Crystal  Symmetry  Theory  Result
La3Rh2Ge4  C2/m  r2SCAN  field gradient Vzz (Rh) 10.8 ×10²¹ V/m²; field gradient's asymmetry (Rh) 0.40
ZrMoO5  C2/c  r2SCAN  field gradient Vzz (Zr) -26.5 ×10²¹ V/m²; field gradient's asymmetry (Zr) 0.09; quadrupole coupling size (Zr) 113 MHz; highest NQR line (Zr) 33.8 MHz; field gradient Vzz (Mo) -3.54 ×10²¹ V/m²; field gradient's asymmetry (Mo) 0.65
Zr5VAu2  P-4m2  r2SCAN  field gradient Vzz (V) 2.68 ×10²¹ V/m²; field gradient's asymmetry (V) 0.02; quadrupole coupling size (V) 3.37 MHz; highest NQR line (V) 0.722 MHz
FeIrBr6  P-31c  r2SCAN+U+rVV10  field gradient Vzz (Fe) 0.67 ×10²¹ V/m²; field gradient's asymmetry (Fe) 0.00; field gradient Vzz (Br) -35.0 ×10²¹ V/m²; field gradient's asymmetry (Br) 0.79; quadrupole coupling size (Br) 261 MHz; highest NQR line (Br) 144 MHz
CaTaVIr2  I-4m2  r2SCAN  field gradient Vzz (Ca) 1.42 ×10²¹ V/m²; field gradient's asymmetry (Ca) 0.00; quadrupole coupling size (Ca) 1.40 MHz; highest NQR line (Ca) 0.299 MHz; field gradient Vzz (Ta) 25.3 ×10²¹ V/m²; field gradient's asymmetry (Ta) 0.00
Ga3AsSe3  Cm  r2SCAN+rVV10  field gradient Vzz (As) 3.61 ×10²¹ V/m²; field gradient's asymmetry (As) 0.88; quadrupole coupling size (As) 27.2 MHz; highest NQR line (As) 15.2 MHz
RaMnS3  P63/mmc  r2SCAN  field gradient Vzz (Ra) 20.3 ×10²¹ V/m²; field gradient's asymmetry (Ra) 0.00; field gradient Vzz (Mn) -0.94 ×10²¹ V/m²; field gradient's asymmetry (Mn) 0.01; quadrupole coupling size (Mn) 7.50 MHz; highest NQR line (Mn) 2.25 MHz
AgGaAl14  Amm2  r2SCAN  field gradient Vzz (Ga) 2.07 ×10²¹ V/m²; field gradient's asymmetry (Ga) 0.31; quadrupole coupling size (Ga) 8.57 MHz; highest NQR line (Ga) 4.35 MHz
V6IrGa  Pm-3  r2SCAN  field gradient Vzz (V) -3.00 ×10²¹ V/m²; field gradient's asymmetry (V) 0.06; quadrupole coupling size (V) 3.77 MHz; highest NQR line (V) 0.808 MHz; field gradient Vzz (Ir) 0.00 ×10²¹ V/m²; field gradient Vzz (Ga) 0.00 ×10²¹ V/m²
BaSc(AsO4)2  C2/m  r2SCAN  field gradient Vzz (Ba) 14.5 ×10²¹ V/m²; field gradient's asymmetry (Ba) 0.83; quadrupole coupling size (Ba) 82.7 MHz; highest NQR line (Ba) 45.9 MHz; field gradient Vzz (Sc) -0.90 ×10²¹ V/m²; field gradient's asymmetry (Sc) 0.25
ScZr3F15  R-3c  r2SCAN  field gradient Vzz (Sc) 0.30 ×10²¹ V/m²; field gradient's asymmetry (Sc) 0.00; quadrupole coupling size (Sc) 1.58 MHz; highest NQR line (Sc) 0.338 MHz; field gradient Vzz (Zr) -4.07 ×10²¹ V/m²; field gradient's asymmetry (Zr) 0.19
NH4CsBr2  I41/amd  r2SCAN  field gradient Vzz (Br) 4.24 ×10²¹ V/m²; field gradient's asymmetry (Br) 0.73; quadrupole coupling size (Br) 31.6 MHz; highest NQR line (Br) 17.2 MHz
A15 Nb3Te  -  r2SCAN  field gradient Vzz (Nb) -2.13 ×10²¹ V/m²; field gradient's asymmetry (Nb) 0.00; quadrupole coupling size (Nb) 16.5 MHz; highest NQR line (Nb) 2.74 MHz; field gradient Vzz (Te) 0.00 ×10²¹ V/m²
Sr2IrCu3Ga4  P-4m2  r2SCAN  field gradient Vzz (Sr) -0.68 ×10²¹ V/m²; field gradient's asymmetry (Sr) 0.87; quadrupole coupling size (Sr) 5.04 MHz; highest NQR line (Sr) 0.786 MHz
ordered SrPdGa0.5Al0.5  Ibam  r2SCAN  field gradient Vzz (Al) 0.71 ×10²¹ V/m²; field gradient's asymmetry (Al) 0.79; quadrupole coupling size (Al) 2.53 MHz; highest NQR line (Al) 0.693 MHz
CoSnBr6  C2/c  r2SCAN+U+rVV10  field gradient Vzz (Co) 8.25 ×10²¹ V/m²; field gradient's asymmetry (Co) 0.10; quadrupole coupling size (Co) 83.8 MHz; highest NQR line (Co) 17.9 MHz; field gradient Vzz (Sn) 0.30 ×10²¹ V/m²; field gradient's asymmetry (Sn) 0.10
Hf3InB  Pm-3m  r2SCAN  field gradient Vzz (Hf) -62.5 ×10²¹ V/m²; field gradient's asymmetry (Hf) 0.00; quadrupole coupling size (Hf) 5093 MHz; highest NQR line (Hf) 1091 MHz; field gradient Vzz (In) 0.00 ×10²¹ V/m²; field gradient Vzz (B) 0.00 ×10²¹ V/m²
Cs3MgSn2Cl9  P-3m1  r2SCAN+rVV10  field gradient Vzz (Mg) -0.012 ×10²¹ V/m²; field gradient's asymmetry (Mg) 0.00; quadrupole coupling size (Mg) 0.058 MHz; highest NQR line (Mg) 0.017 MHz; field gradient Vzz (Sn) -0.41 ×10²¹ V/m²; field gradient's asymmetry (Sn) 0.00
Mg4PdCu  I422  r2SCAN  field gradient Vzz (Mg) -1.72 ×10²¹ V/m²; field gradient's asymmetry (Mg) 0.64; quadrupole coupling size (Mg) 8.30 MHz; highest NQR line (Mg) 2.33 MHz; field gradient Vzz (Pd) -9.05 ×10²¹ V/m²; field gradient's asymmetry (Pd) 0.00
aluminium bromide  P21/c  r2SCAN+rVV10  field gradient Vzz (Al) -3.49 ×10²¹ V/m²; field gradient's asymmetry (Al) 0.70; quadrupole coupling size (Al) 12.4 MHz; highest NQR line (Al) 3.44 MHz
MnFe5Ni6  Cmmm  r2SCAN  field gradient Vzz (Mn) 0.25 ×10²¹ V/m²; field gradient's asymmetry (Mn) 0.84; quadrupole coupling size (Mn) 2.03 MHz; highest NQR line (Mn) 0.550 MHz
Cs2LiEuCl6  Fm-3m  r2SCAN+rVV10  field gradient Vzz (Cs) -0.26 ×10²¹ V/m²; field gradient's asymmetry (Cs) 0.00; quadrupole coupling size (Cs) 0.022 MHz; highest NQR line (Cs) 0.005 MHz; field gradient Vzz (Li) 0.00 ×10²¹ V/m²; field gradient Vzz (Cl) 4.23 ×10²¹ V/m²
Y2Cu2Ag  Cmmm  r2SCAN  field gradient Vzz (Ag) -9.42 ×10²¹ V/m²; field gradient's asymmetry (Ag) 0.41
ZrIrPdZn  I-4m2  r2SCAN  field gradient Vzz (Zr) -1.54 ×10²¹ V/m²; field gradient's asymmetry (Zr) 0.00; quadrupole coupling size (Zr) 6.54 MHz; highest NQR line (Zr) 1.96 MHz; field gradient Vzz (Pd) 4.22 ×10²¹ V/m²; field gradient's asymmetry (Pd) 0.00
BaSrNp2O6  Cmmm  r2SCAN+U  field gradient Vzz (Ba) 18.0 ×10²¹ V/m²; field gradient's asymmetry (Ba) 0.56; quadrupole coupling size (Ba) 103 MHz; highest NQR line (Ba) 54.1 MHz; field gradient Vzz (Sr) 9.15 ×10²¹ V/m²; field gradient's asymmetry (Sr) 0.81
RaSr3Co4O12  P1  r2SCAN+U  field gradient Vzz (Ra) 29.4 ×10²¹ V/m²; field gradient's asymmetry (Ra) 0.20
SrPd3Ga9  C2/m  r2SCAN  field gradient Vzz (Sr) -2.29 ×10²¹ V/m²; field gradient's asymmetry (Sr) 0.29; quadrupole coupling size (Sr) 16.9 MHz; highest NQR line (Sr) 2.79 MHz
SrAu6Zn  P4/mmm  r2SCAN  field gradient Vzz (Sr) 5.08 ×10²¹ V/m²; field gradient's asymmetry (Sr) 0.00; quadrupole coupling size (Sr) 37.5 MHz; highest NQR line (Sr) 6.24 MHz; field gradient Vzz (Zn) -2.52 ×10²¹ V/m²; field gradient's asymmetry (Zn) 0.00
K2PbCeS4  P2/m  r2SCAN+rVV10  field gradient Vzz (Pb) 3.77 ×10²¹ V/m²; field gradient's asymmetry (Pb) 0.13
Y(TeO3)Br  Pnma  r2SCAN  field gradient Vzz (Y) -9.71 ×10²¹ V/m²; field gradient's asymmetry (Y) 0.21; field gradient Vzz (Te) -45.9 ×10²¹ V/m²; field gradient's asymmetry (Te) 0.32; field gradient Vzz (Br) 7.90 ×10²¹ V/m²; field gradient's asymmetry (Br) 0.06
Co2P3O10  C2/c  r2SCAN+U  field gradient Vzz (Co) -9.48 ×10²¹ V/m²; field gradient's asymmetry (Co) 0.90; quadrupole coupling size (Co) 96.3 MHz; highest NQR line (Co) 18.8 MHz
La6Au2CN  P21/c  r2SCAN  field gradient Vzz (C) -0.37 ×10²¹ V/m²; field gradient's asymmetry (C) 0.70; field gradient Vzz (N) -0.64 ×10²¹ V/m²; field gradient's asymmetry (N) 0.22; quadrupole coupling size (N) 0.317 MHz; highest NQR line (N) 0.255 MHz